Calculated properties

Compound; Case; Method; Remark; Result
amorphous Al2O3 with 7.2 F per nm²; reaction Al* + PMe3(g) → Al(PMe3)* at a top Al atom (originally bonded to 2 O and 2 F), 1.11 nm² cell; HSE06-D3(BJ)//r²SCAN+rVV10; "not checked against measurements; one patch of a glass that a learned potential made; the surface is metastable, as it has a lower form"; energy of reaction for ligand uptake -1.79 eV
H at the Mo(110)/N-terminated wurtzite AlN(0001̄) coincidence interface; most stable interstitial site, one solute atom per 0.84 nm², matched at 6:5 surface cells, rotated by 19.5°, AlN strained by 1.4% and -0.6%; r2SCAN meta-GGA; "not checked against measurements; an idealized interface, with no sites tried inside the AlN"; solute segregation energy, referenced to an interstitial site in bulk Mo (negative values favour segregation) -0.57 eV